[LDA] Ru2TiMoSi4 (space group Pm, #6) (remark: doubtful: it includes the strain energy of another functional's geometry): formation enthalpy = -0.48 eV/atom
[HSE06] ordered Sc0.2In0.6Al0.2N (space group R3m, #160): formation enthalpy = -0.52 eV/atom
[r²SCAN] SrMgRh2N2 (space group P4/mmm): formation enthalpy = -0.32 eV/atom
[MS1] KAgBiCl6 (space group C2, #5) (remark: doubtful: it includes the strain energy of another functional's geometry): formation enthalpy = -1.01 eV/atom